Computed values

Calculations on the (10-10) face of Sn3Rh2RuMg3 [P-62m, No. 189] (13.0 Å thick) with rMS-RPBEl (remark: doubtful: it includes the strain energy of another functional's geometry) yield a surface energy per unit area of 1.3 J/m2.